Computed values

NbP (I41md), W substituting for Nb, 1 in 18 / PET-OMat-S (machine-learned potential) / energy of substitution: 1.12 eV
SnSSe (Cm, monoclinic), sheet, 2-layer / PBE+D3(BJ) (remark: doubtful) / EA: 5.32 eV